an O vacancy with added N near the interface of amorphous Al2O3 on amorphous InGa3Zn2O8, 0.4 Å into the amorphous Al2O3 from interface 2 by DFT-HSE06 (remark: one site in one model; a metastable level; this method missed its lab check) => defect level (0/-1) above E_V of a-InGa3Zn2O8 1.76 eV
O vacancy with extra NH, near the a-HfO2/a-InGa3Zn2O8 interface, in the amorphous HfO2, 0.2 Å away from interface 1 by HISS (remark: one site in one model; a metastable level in HSE06; the glass itself may hold the carrier; the passivant doesn't stay bonded at the defect; includes a wider rearrangement of the stack; the same calculation in HSE06 missed its lab check) => defect level (+3/+2) above E_V of a-InGa3Zn2O8 3.71 eV, defect level (+2/+1) above E_V of a-InGa3Zn2O8 3.70 eV